| Formula | Symmetry | Method | Formation energy per atom [eV/atom] |
|---|---|---|---|
| PbSi3C2Ge2 | P3m1 | PBE | 0.19 |